Simulation summary

Ge$_3$O$_6$Ti (space group P4/mmm) was studied in PBEsol, where its effective mass of electrons equals 0.27 m₀.
Within vdW-DF-cx, ordered BaZr$_{0.5}$Ti$_{0.5}$O$_3$ (space group Pmm2) (under biaxial strain of +0.5% in the (010) plane) is found to have an effective mass of electrons of 0.70 m₀.
Al$_3$B$_5$N$_6$P$_2$ (space group P3m1) was studied in r2SCAN+rVV10, where its effective mass of electrons equals 0.07 m₀.
CCaN$_2$ (space group R$\bar{3}$m) (+1.2% [11$\bar{2}$0] uniaxial strain) was studied in SCAN, where its effective mass of electrons equals 0.59 m₀.
Ge3SiO8 (space group C2) was studied in LDA, where its effective mass of electrons equals 0.51 m₀.
Within LDA (VWN), a 2D sheet of InSe (+4% uniaxial strain along the shortest lattice vector, other dimensions fixed) is found to have an effective mass of electrons of 0.33 m₀.
Cu$_2$HgSiTe$_4$ (space group Aem2) was studied in r2SCAN+D3(BJ), where its effective mass of electrons equals 0.06 m₀.
Ag$_3$Cu$_5$O$_4$ (space group C2) was studied in PBEsol, where its effective mass of electrons equals 1.13 m₀.
AgCsF$_2$ (space group R$\bar{3}$m) was studied in PBE, where its effective mass of electrons equals 0.47 m₀.
Within PBEsol, Al$_2$GaO$_6$Sc (space group R3) is found to have an effective mass of electrons of 0.46 m₀.
ZnCr2O4 (space group I41/amd) was studied in LDA+U, where its effective mass of electrons equals 0.84 m₀.
monoclinic Ag$_3$O$_4$V (under biaxial strain of -1.5% in the (001) plane) was studied in PBEsol, where its effective mass of electrons equals 1.27 m₀.
Within PBE, AuCl$_6$Cs$_2$Na (space group I4/mmm) (under biaxial strain of +2.4% in the (110) plane) is found to have an effective mass of electrons of 2.04 m₀.
Within r2SCAN, BaPbSr2Hf4O12 (space group I4/mmm) (+0.5% biaxial strain in the (001) plane) is found to have an effective mass of electrons of 0.81 m₀.
Within r2SCAN+rVV10, ordered Cd$_{0.8}$Hg$_{0.2}$S (space group Imm2) (under biaxial strain of +3% in the (001) plane) is found to have an effective mass of electrons of 0.12 m₀.
In experiments on unstrained ZnS (phase not stated), the electron mass is 0.28 m_e (300 K). ZnS (space group P3m1) (+1.2% biaxial strain in the (0001) plane) was studied in PBE, where its effective mass of electrons equals 0.17 m₀.
NaAuRe2O8 (space group I-4) (at 6 GPa) was studied in r2SCAN, where its effective mass of electrons equals 0.89 m₀.
A 2D sheet of ordered MoS$_{1.5}$Te$_{0.5}$ (both in-plane lattice constants changed by +3%) was studied in PBEsol, where its effective mass of electrons equals 0.43 m₀.
Within PBEsol+D3(BJ), ordered Al$_{0.75}$Ga$_{0.25}$As (space group P$\bar{4}$3m) is found to have an effective mass of electrons of 0.14 m₀.
Within rev-vdW-DF2, Ge4SSe2Te (space group Pm) is found to have an effective mass of electrons of 0.28 m₀.
Within WC, LiNbS$_3$ (space group R$\bar{3}$) (+1.5% [1$\bar{1}$00] uniaxial strain) (remark: doubtful) is found to have an effective mass of electrons of 0.89 m₀.
Within PBE, MgPb$_4$SSe$_4$ (space group I4mm) (+2.4% biaxial (110) strain at constant perpendicular cell length) is found to have an effective mass of electrons of 0.34 m₀.
Experimentally, unstrained SiC (alpha, wurtzite, P63mc) has an electron mass of 0.6 m_e (300 K). SiC (space group P-6m2) (+1.2% biaxial strain in the (0001) plane) was studied in r2SCAN+rVV10, where its effective mass of electrons equals 0.41 m₀.
ordered In$_{0.5}$Al$_{0.5}$N (space group P$\bar{6}$m2) was studied in r2SCAN, where its effective mass of electrons equals 0.16 m₀.